Simulation summary

When WPt3 in R-3m is calculated with PBEsol, the bulk elastic modulus is 293 GPa.
We ran HSEsol on trigonal Sr-Sc-Ir-Ga compound SrScIr2Ga2 in P-3m1 and found that its bulk elastic modulus is 90 GPa.
When monoclinic Mg-Al compound Mg2Al in C2/c is calculated with SevenNet-l3i5 (machine-learned potential), the bulk elastic modulus is 46 GPa.
When ScHfSb in P4/nmm is calculated with PET-OMAD-S (machine-learned potential), the bulk elastic modulus is 89 GPa.